Simulation summary

Formula	Symmetry	System	Theory	Remark	Result
BaCaZn	P4/nmm	(110) surface, 5.4 Å film	r2SCAN	-	average distance from each atom to its closest neighbor 3.101 Å; height difference between the highest and lowest nuclei in the film 3.180 Å; minimum distance between any two atoms 2.961 Å
CsFe2Sb2	I4/mmm	-	PBEsol	doubtful: the cells may differ in a second way, such as a distortion that only some of them made, so their differences needn't come from the stated change	ρ_calc 6.744 g/cm3; average distance from each atom to its closest neighbor 2.772 Å; average distance from Sb to its 4 nearest neighbors 2.575 Å
ScMnSi	Pnma	-	HSE06	-	magnetic moment per atom 1.29 μB/atom
RuNi4	Immm	(001) surface, 12.4 Å film	r2SCAN	-	specific surface energy 2.43 J m⁻²
WAl4	Cm	Sb-for-W substitution (11-fold site), 1 out of 6	LDA	-	density of states within about 0.4 eV of the Fermi energy 0.295 states/eV per atom
Ba2Ca2SbBiS	I4mm	(100) surface, 5.2 Å film	HSEsol	-	calculated direct gap Eg,dir 1.686 eV
ScHf2Mn9	C2/m	-	r2SCAN	-	density of states within about 0.4 eV of the Fermi energy 0.834 states/eV per atom; DOS spin polarization near EF -40.99 %; largest on-site spin moment 3.603 Bohr magnetons
Pt5SSe5Te4	P3m1	-	r²SCAN+rVV10	-	density of states within about 0.4 eV of the Fermi energy 0.301 states/eV per atom
Ti6Ru4CuRh	I4/mmm	-	SevenNet-0 (machine-learned potential)	-	vt (polycrystal) 2.135 km s⁻¹; ΘD (elastic) 293.7 K
BaSbSe2F	P2_1/c	2D slab, N = 2 layers	rev-vdW-DF2	-	IP 5.63 eV
ScZrBi	I4/mmm	Hf-for-Zr substitution, 1 out of 10	r²SCAN+rVV10	-	density of states within about 0.4 eV of the Fermi energy 0.901 states/eV per atom
In2BNP2	P3m1	Ge-for-B substitution, 1 out of 4	optB88-vdW	-	density of states within about 0.4 eV of the Fermi energy 0.137 states/eV per atom